| Compound | Space group | Theory | Remark | Result |
|---|---|---|---|---|
| Li₂HfI₆ | No. 148 | HSE06 | - | calculated least direct gap 3.11 eV |
| KSrSb | No. 194 | HSE06 | - | calculated least direct gap 1.12 eV |
| Ca2AlF7 | C2/m | HSE06 | - | calculated least direct gap 9.05 eV |
| lautite (CuAsS) | - | HSE06 | - | calculated least direct gap 0.95 eV |
| NaSrLaF6 | P3 | r²SCAN | - | calculated least direct gap 7.45 eV |
| KZnP | No. 194 | HSE06 | - | calculated least direct gap 1.76 eV |
| GaRhCl6 | Fdd2 | HSE06 | - | calculated least direct gap 3.59 eV |
| zircon-type titanium orthosilicate | - | HSE06 | - | calculated least direct gap 4.45 eV |
| Na₃ScBr₆ | No. 14 | r2SCAN+rVV10 | - | calculated least direct gap 3.62 eV |
| InGaTeO₆ | No. 102 | HSE06+D3 | - | calculated least direct gap 2.96 eV; density 6.79 g/cm³; energy above competing phases 37 meV/atom |
| Pm₂SnI₂ | No. 166 | HSE06 | 4f levels left out | calculated least direct gap 0.65 eV |
| Sr2AlAsO6 | Fm-3m | r2SCAN+rVV10 | - | calculated least direct gap 2.29 eV |